Calculations on Ga diffusion along the coincidence-site-lattice interface between Cu(111) and N-terminated WC-structured TaN(0001) (near-coincidence 4:3 cell, rotated through 30°, TaN layer under -0.6% and -0.6% in-plane strain) with r²SCAN (remark: this method missed its lab check; an idealized interface) yield an energy of the substitutional Ga above the most stable state of Ga there of 0.00 eV and an energy of the pair of substitutional Ga and a vacancy on Cu sites above the most stable state of Ga there of 0.26 eV.
With RPBE, we obtain for Ga diffusion along the coincidence interface of Cu(111) with β-Si3N4(0001) (matched at 9:1 surface cells, rotated by 0°, Si3N4 strained by -0.3% and -0.3%) (remark: the same calculation in r2SCAN missed its lab check; an idealized interface) an energy of the substitutional Ga above the most stable state of Ga there of 0.00 eV, an energy of the pair of substitutional Ga and a vacancy on Cu sites above the most stable state of Ga there of 0.53 eV and an energy of the Ga interstitial or interstitialcy above the most stable state of Ga there of 0.39 eV.